First-principles data

compound & symmetry & theory & result \\
\hline
MoBaNaF$_6$ & P312, #149 & r²SCAN+U & V$_{zz}$(Na) 0.42 ×10²¹ V/m²; quadrupole asymmetry parameter for sodium 0.00; magnitude of C$_Q$(Na) 1.06 MHz; highest Na NQR frequency 0.529 MHz; V$_{zz}$(Ba) -4.31 ×10²¹ V/m²; quadrupole asymmetry parameter for barium 0.00 \\
In$_5$ZnLa$_6$ & Cmmm, #65 & r2SCAN & V$_{zz}$(Zn) 0.55 ×10²¹ V/m²; quadrupole asymmetry parameter for zinc 0.24; magnitude of C$_Q$(Zn) 1.61 MHz; highest Zn NQR frequency 0.478 MHz \\